Computed values

In5 Sb3 Sn1 Te1 (No. 1), neutral Va(Sb) center (site 1 of 3), 30-atom supercell, referenced to the pure elements / r²SCAN / E_f 2.46 eV
Br6 Ga2 Pb1 (No. 146), neutral Va(Br) center (site 2 of 2), 36-atom supercell, referenced to the pure elements / HSE06+D3(BJ) (remark: doubtful: it includes the strain energy of another functional's geometry) / E_f 3.09 eV
Ge1 Pd4 Se8 (No. 166), neutral Va(Pd) center (site 2 of 2), 26-atom supercell, referenced to the pure elements / PET-OMat-S (machine-learned potential) / E_f 2.48 eV
Ca1 Hf1 O8 V2 (No. 119), neutral Va(V) center (site 1 of 2), 36-atom supercell, referenced to the pure elements / r²SCAN / E_f 13.43 eV
CaMg6Cu6 (P6/mmm), neutral Ca-on-Mg antisite (12-fold site), 39-atom cell, from the pure elements / r²SCAN / E_f 1.32 eV
Cs3 F6 Rh1 (No. 148), neutral Va(F) center, 30-atom supercell, referenced to the pure elements / r²SCAN / E_f 4.40 eV
cubic Hf3N4, neutral N(i) center, 28-atom supercell, N-rich conditions / r²SCAN (remark: doubtful) / E_f 4.25 eV
MgGeP2 (P-4m2), neutral P-on-Ge antisite, 32-atom cell, from the pure elements / PET-OMAD-S+D3(BJ) (machine-learned potential) / E_f 0.68 eV
Ba3 Ge2 Si2 (No. 71), neutral Ge(i) center, 35-atom supercell, referenced to the pure elements / PET-OMAD-S (machine-learned potential) / E_f 0.89 eV
Pt3 S3 Se5 Ti1 (No. 8), neutral S(Se) center (site 2 of 5), 24-atom supercell, referenced to the pure elements / PET-MAD-S 1.6+D3(BJ) (machine-learned potential) / E_f -0.19 eV
Na2TiF6 (P-31m), neutral Na interstitial, 27-atom cell, from the pure elements / SevenNet-l3i5 (machine-learned potential) / E_f -1.22 eV
Sc4BiTe2Se (P2/m), neutral B interstitial, 32-atom cell, from the pure elements / r2SCAN+SOC (remark: doubtful: it includes the strain energy of another functional's geometry) / E_f 2.31 eV
Ir3 V1 Y2 (No. 166), neutral Va(Ir) center, 24-atom supercell, referenced to the pure elements / MACE-MPA-0 (machine-learned potential) / E_f 2.79 eV
Fe3 Pt3 V2 (No. 47), neutral Va(Fe) center (site 3 of 3), 32-atom supercell, referenced to the pure elements / BEEF-vdW (remark: doubtful: it includes the strain energy of another functional's geometry) / E_f 1.65 eV
NbCl2I2 (Immm), neutral I-on-Cl antisite, 40-atom cell, from the pure elements / GGA-PBEsol (remark: doubtful: it includes the strain energy of another functional's geometry) / E_f 1.00 eV
Au8In3 (C2/m), neutral Au vacancy (site 4 of 4), 33-atom cell, In-rich / r²SCAN / E_f -0.14 eV